Computed values

compound; space group; case; theory; remark; activation energy for migration in three dimensions [eV]; highest transition-state energy among the impurity hops, referenced to the ground-state impurity–vacancy complex [eV]
NbC; Fm-3m; Au diffusing by the vacancy mechanism, replacing carbon, with a carbon-site vacancy as its partner; RPBE on r2SCAN geometries; "not checked against measurements; the ideal crystal is unstable in this method; activation energies built on it missed their lab check"; 3.12; 2.91